Simulation summary

compound	symmetry	functional	result
CH4N8O4	Pc	r²SCAN+rVV10	N 2p PDOS per atom integrated over occupied states 3.0; occupied N 2p band centre relative to the VBM -5.27 eV
MoZn₁₃	C2/m	r²SCAN	partial DOS of Mo 4d states at E_F per eV and Mo atom 0.81; partial DOS of Zn 3d states at E_F per eV and Zn atom 0.006
Na3Sc2TiTe6	C2/m	r²SCAN+rVV10	average Na Bader charge 0.85 e; average Sc Bader charge 1.71 e; average Ti Bader charge 1.49 e; average Te Bader charge -1.24 e
La2CoHfO6	P21/c	r²SCAN+U	d_NN(Hf–O) 2.07 Å; d_NN(Co–O) 2.13 Å; d_NN(La–O) 2.39 Å